DFT results

orthorhombic NiSc [No. 63] was studied in DFT-HSE06, where its calculated VBM–CBM gap equals 0.00 eV. Within DFT-HSE06, rhombohedral Ge<sub>11</sub>Pb<sub>3</sub> [No. 160] is found to have a calculated VBM–CBM gap of 0.00 eV. Within DFT-PBEsol, LaGa [P21/m] is found to have a calculated VBM–CBM gap of 0.00 eV. Within HSEsol, monoclinic Al<sub>3</sub>S<sub>2</sub>Se<sub>2</sub> [No. 12] is found to have a calculated VBM–CBM gap of 0.00 eV. Within DFT-PBEsol, rhombohedral C<sub>4</sub>Ti<sub>7</sub>V [No. 160] is found to have a calculated VBM–CBM gap of 0.00 eV. La2PdZnAs2O2 [P-4m2] (+1.6% biaxial strain in the (110) plane) was studied in HLE17, where its calculated VBM–CBM gap equals 0.00 eV. H4SnP2F2 [C2/m] was studied in HSE06+D3(BJ), where its calculated VBM–CBM gap equals 2.14 eV. Within r²SCAN+D3(BJ), orthorhombic MoNb [No. 65] is found to have a calculated VBM–CBM gap of 0.00 eV.